Computed values

PdBa4O6 (space group R-3c, no. 167) / r2SCAN meta-GGA / κ_L along a at room temperature (BTE, r2SCAN) 2.66 W/m-K / BTE-calculated b-direction phonon thermal conductivity κ_ph at room temperature in r2SCAN 2.66 W/m-K / phonon thermal conductivity along the c axis at room temperature from r2SCAN Boltzmann transport calculations 3.27 W/m-K / κ-weighted median phonon MFP (r2SCAN, BTE, 300 K) 20.9 nm / mean κ_lat at room temperature with no phonon–isotope scattering (r2SCAN phonon BTE) 2.88 W/m-K / 4-phonon to total scattering rate ratio for heat-carrying modes (phonon BTE, r2SCAN, 300 K) 4.9 %
Al6Ge5 (space group R-3c, no. 167) / r2SCAN meta-GGA / κ_L along a at room temperature (BTE, r2SCAN) 6.21 W/m-K / BTE-calculated b-direction phonon thermal conductivity κ_ph at room temperature in r2SCAN 6.21 W/m-K / phonon thermal conductivity along the c axis at room temperature from r2SCAN Boltzmann transport calculations 7.02 W/m-K / κ-weighted median phonon MFP (r2SCAN, BTE, 300 K) 204.7 nm / mean κ_lat at room temperature with no phonon–isotope scattering (r2SCAN phonon BTE) 6.58 W/m-K / 4-phonon to total scattering rate ratio τ_4ph⁻¹/τ_tot⁻¹ for heat-carrying modes at room temperature (r2SCAN) 8.67 %
Na2PtC2 (space group P-3m1) / r2SCAN+rVV10 / κ_L along a at room temperature (BTE, r2SCAN) 2.33 W/m-K / BTE-calculated b-direction phonon thermal conductivity κ_ph at room temperature in r2SCAN 2.33 W/m-K / phonon thermal conductivity along the c axis at room temperature from r2SCAN Boltzmann transport calculations 22.79 W/m-K / κ-weighted median phonon MFP (r2SCAN, BTE, 300 K) 39.3 nm / mean κ_lat at room temperature with no phonon–isotope scattering (r2SCAN phonon BTE) 9.20 W/m-K / 4-phonon to total scattering rate ratio for heat-carrying modes (phonon BTE, r2SCAN, 300 K) 17.5 %
defect chalcopyrite zinc gallium telluride / r2SCAN+rVV10 / κ_L along a at room temperature (BTE, r2SCAN) 5.39 W/m-K / BTE-calculated b-direction phonon thermal conductivity κ_ph at room temperature in r2SCAN 5.39 W/m-K / phonon thermal conductivity along the c axis at room temperature from r2SCAN Boltzmann transport calculations 5.97 W/m-K / κ-weighted median phonon MFP (r2SCAN, BTE, 300 K) 89.5 nm / mean κ_lat at room temperature with no phonon–isotope scattering (r2SCAN phonon BTE) 5.72 W/m-K / 4-phonon to total scattering rate ratio for heat-carrying modes (phonon BTE, r2SCAN, 300 K) 7.9 %